scalar-relativistic LDA predicts that an isolated pair of neutral B and Ag atoms (lowest electronic state found, head-on collision, by centre-of-mass energy) (remark: not checked against measurements) has a distance of closest approach (at 1 eV) of 1.441 Å, a distance of closest approach (at 3 eV) of 1.365 Å, a distance of closest approach (at 10 eV) of 1.209 Å, a distance of closest approach (at 30 eV) of 1.015 Å, a distance of closest approach (at 100 eV) of 0.792 Å and a distance of closest approach (at 300 eV) of 0.595 Å.
scalar-relativistic CCSD(T) predicts that an isolated pair of neutral Sc and Tc atoms (lowest electronic state found, head-on collision, by centre-of-mass energy) (remark: not checked against measurements) has a distance of closest approach (at 3 eV) of 1.551 Å, a distance of closest approach (at 10 eV) of 1.413 Å, a distance of closest approach (at 30 eV) of 1.239 Å, a distance of closest approach (at 100 eV) of 1.009 Å, a distance of closest approach (at 300 eV) of 0.801 Å and a distance of closest approach (at 1000 eV) of 0.579 Å.
scalar-relativistic MP2 gives an isolated pair of neutral Ti and Ge atoms (lowest electronic state found, head-on collision, by centre-of-mass energy) (remark: not checked against measurements; less sure, as one determinant describes the pair poorly) a distance of closest approach (at 30 eV) of 1.273 Å.
scalar-relativistic LDA predicts that the Fe + Pt system (two neutral atoms in free space) (collision: head-on, energy: CM frame, electronic state: lowest found) (remark: not checked against measurements) has a distance of closest approach (at 300 eV) of 0.857 Å, a distance of closest approach (at 1000 eV) of 0.647 Å and a distance of closest approach (at 3000 eV) of 0.4709 Å.